{"compound": "La3O2N", "space_group": "Pnma", "method": "r2SCAN meta-GGA", "E_f [eV/atom]": -2.6}